Cd5Zn3Te8 (Cm); Stillinger-Weber (force field); volume: 31.8 Å³ per atom